Simulation summary

When ordered Hf1.5Ti0.5Rh (space group P4mm, No. 99) ((001) biaxial strain, ε∥ = -2.25%, ε⊥ = 0) is calculated with DFT-PBEsol, the theoretical band gap is 0.00 eV.
We ran DFT-PBEsol on In5Sb3S3 (space group Pmm2) (remark: without LO-TO splitting) and found that its highest zone-center phonon is 354 cm⁻¹.
We ran DFT (r2SCAN) on Cu2CaSiS4 (space group I-42m, No. 121) (-0.8% strain applied along the [100] axis) (remark: without LO-TO splitting) and found that its highest zone-center phonon is 515 cm⁻¹.
We ran HSE03 on the magnesium yttrium aluminum germanide MgYAlGe2 (space group P3m1, No. 156) and found that its theoretical band gap is 0.00 eV.
We ran HSEsol on In3LiP2Se2 (space group P-4m2, No. 115) and found that its theoretical smallest direct gap is 1.624 eV.
We ran r2SCAN-L on the Co-Pd-Ni compound CoPdNi2 (space group P4/mmm, No. 123) (remark: doubtful: the cell isn't fully relaxed) and found that its density of states within about 0.2 eV of the Fermi level is 1.428 states/eV per atom, its mean Fermi velocity is 2.344 10⁵ m/s, its spin polarisation near the Fermi level is -79.17 % and its largest spin moment on one atom is 1.912 μB.
We ran hybrid DFT (HSE06) on VHfSi2C4 (space group P3m1, No. 156) and found that its formation energy is -0.07 eV per atom.
When the Sc-Fe-Ru compound Sc4FeRu3 (space group Im-3m, No. 229) is calculated with PBEsol+DMFT, the theoretical band gap is 0.00 eV.